Simulation summary

[r2SCAN] EuCe2RaO6 (space group Pmc21): average volume per atom = 16.7 Å³/atom
[r2SCAN] AlMgGe (space group Pnma): plasma frequency ωp = 5.53 eV, r.m.s. Fermi speed = 9.58 ×10⁵ m/s, bulk resistivity × electron mean free path = 16.1 ×10⁻¹⁶ Ω m², ħω_p,min = 3.09 eV, largest principal plasma frequency = 6.62 eV, resistivity–mean free path product along the best axis = 11.3 ×10⁻¹⁶ Ω m²
[r2SCAN] GaCo2Hf2 (space group Immm): bulk modulus = 156 GPa
[r2SCAN] Sc2PTe (space group R-3m): 3d-projected local density of states at the Fermi level per eV per scandium atom = 0.76, 3p-projected local density of states at the Fermi level per eV per phosphorus atom = 0.053, 5s-projected local density of states at the Fermi level per eV per tellurium atom = 0.005, 5p-projected local density of states at the Fermi level per eV per tellurium atom = 0.083
[r2SCAN] GaZn3Cu4 (space group P4/mmm): DOS(EF) = 0.22 per eV per atom
[r²SCAN+rVV10] Ba6AsP2N (space group P21/c): effective mass of electrons at an angle of 17° to the crystallographic a axis = 0.31 mₑ, me*[010] = 0.33 mₑ, electron mass 17° off the ab-plane normal = 0.42 mₑ
[r²SCAN+rVV10] Rb2Fr3Br5 (space group C2/m): enthalpy of formation = -1.95 eV atom⁻¹
[r²SCAN+SOC] GaInSe3 (space group Cmc21): spin-splitting energy ΔE (VB) = 73 meV, conduction band spin-splitting energy = 0.00 meV, k-linear conduction-band spin-splitting coefficient = 0.10 eV Å